Computed values

HISS predicts that tetragonal ordered V₃W₀.₅Mo₀.₅ (space group P4/mmm) has a density of states within about 0.4 eV of the Fermi energy of 1.110 states/eV per atom.
SevenNet-l3i5 (machine-learned potential) gives orthorhombic Pt₃Ti₃ScY₂ (space group Amm2) a bulk modulus B0 of 110 GPa.